Calculated properties

- (001)-oriented tetragonal P4mm BaTiO3 sandwiched between a SrO-terminated SrRuO3(001) bottom electrode and a SrO-terminated SrVO3(001) top electrode, electrodes shorted, 17 cation planes thick, ending in TiO2, cubic perovskite SrRuO3 and cubic perovskite SrVO3 strained to fit the film, abrupt single-domain model, polarized away from the top interface, reached by spontaneous reversal from the opposite polarity: PBEsol on r²SCAN+rVV10 geometries (remark: the same calculation in HSE06 missed its lab check; sensitive to spin; a band edge is near the Fermi level in r2SCAN+rVV10, so carriers may spill into the film) electron barrier height for polarization directed away from the interface 0.38 eV, electron barrier Φ_e at the interface with positive bound polarization charge 0.02 eV, p-type Schottky barrier with polarisation pointing away from the interface 1.44 eV, p-type Schottky barrier with polarisation pointing towards the interface 1.79 eV